Simulation summary

When IrNiCu5 (Cm) is calculated with MACE-MPA-0 (machine-learned potential), the E_form is 0.07 eV per atom. We ran r²SCAN on Zr3TiMo2N6 (C2/m, #12) and found that its E_form is -1.19 eV per atom. When Ba5ZnCd5 (Amm2) is calculated with PET-OMat-S (machine-learned potential), the E_form is -0.25 eV per atom. When ZnCd3Se4 (Amm2, #38) is calculated with HSE06, the E_form is -0.74 eV per atom. When Fe4Co3 (R-3m, #166) is calculated with HSE06 (remark: doubtful: it includes the strain energy of another functional's geometry), the E_form is -0.34 eV per atom. When Ti2MoWCo6Pt6 (I-42m, #121) is calculated with PBEsol, the E_form is -0.31 eV per atom. When Sb3Te2 (R-3m, #166) is calculated with r2SCAN+SOC (remark: doubtful: it includes the strain energy of another functional's geometry), the E_form is -0.03 eV per atom. When CsKC2 (Pnma, #62) is calculated with optB86b-vdW (remark: doubtful: it includes the strain energy of another functional's geometry), the E_form is 0.15 eV per atom. When KRbCdCl2Br2 (Cmcm, #63) is calculated with MS1, the E_form is -1.61 eV per atom. We ran RPA@r2SCAN on tetragonal KMnF3 (I4/mcm, #140) (remark: not the ground state; doubtful: it includes the strain energy of another functional's geometry) and found that its E_form is -3.01 eV per atom. We ran OFR2 on HfTi2Fe3Rh3Ga3 (Imm2, #44) (remark: doubtful: it includes the strain energy of another functional's geometry) and found that its E_form is -0.64 eV per atom. We ran AM05 on PdAu2 (R-3m, #166) (remark: doubtful: it includes the strain energy of another functional's geometry) and found that its E_form is -0.03 eV per atom.